Simulation summary

crystal, space group, theory, EFG tensor eigenvalue V_zz for Co [×10²¹ V/m²], cobalt electric field gradient (EFG) asymmetry parameter, modulus of the cobalt nuclear quadrupole coupling e²Qq/h [MHz], position of the highest-frequency peak in the cobalt NQR spectrum [MHz], EFG tensor eigenvalue V_zz for Rh [×10²¹ V/m²], rhodium electric field gradient (EFG) asymmetry parameter
CoPdRh2O6, "Cmmm, #65", r²SCAN+U, 8.44, 0.05, 85.7, 18.4, -7.51, 0.91